DFT results

rutile VO2 (uniaxial strain ∥ [110]: -2.25%, transverse dimensions constant) was studied in r2SCAN, where its mean nearest-neighbor separation equals 1.893 Å, its minimum first-shell coordination distance d_min of O equals 1.880 Å and its d_max from O to its first coordination shell equals 1.924 Å.

Co2 Ge1 Si1 Ta2 (Pm) (in the Ta2Pt2SiGe lattice) was studied in r2SCAN, where its mean nearest-neighbor separation equals 2.500 Å.

Bi2 Co1 In2 Ni1 (R3m) (in the In2CoNiSb2 lattice) was studied in r2SCAN, where its mean nearest-neighbor separation equals 2.663 Å and its mean first-shell distance at the Bi site equals 2.847 Å.

C4 Hf1 Ta1 V2 (C2/m) (uniaxial strain ∥ [100]: +4.5%, transverse dimensions constant) was studied in r2SCAN, where its mean nearest-neighbor separation equals 2.161 Å, its minimum first-shell coordination distance d_min of Hf equals 2.265 Å and its d_max from Hf to its first coordination shell equals 2.287 Å.

Within PBEsol, Co8 Fe1 (I4/mmm) (uniaxial strain ∥ [100]: +2%, transverse dimensions constant) is found to have a mean nearest-neighbor separation of 2.438 Å, a minimum first-shell coordination distance d_min of Co of 2.428 Å and a d_max from Co to its first coordination shell of 2.555 Å.

Within r2SCAN, Cr1 In1 O2 (C2/m) (under biaxial strain of +1.5% in the (010) plane, other dimensions fixed) is found to have a mean nearest-neighbor separation of 2.084 Å, a minimum first-shell coordination distance d_min of In of 2.296 Å and a d_max from In to its first coordination shell of 2.296 Å.

Within r2SCAN, Ge1 N4 O2 Sn1 Ti8 (Imm2) (under biaxial strain of -3.6% in the (001) plane, other dimensions fixed) is found to have a mean nearest-neighbor separation of 2.129 Å, a minimum first-shell coordination distance d_min of O of 2.168 Å and a d_max from O to its first coordination shell of 2.215 Å.

Within r²SCAN+rVV10, Ca3Ag2Sn2As4 (P-3m1) (+1% biaxial strain in the (0001) plane, other dimensions held) is found to have a mean nearest-neighbor separation of 2.811 Å, a minimum first-shell coordination distance d_min of Ag of 2.525 Å and a d_max from Ag to its first coordination shell of 2.525 Å.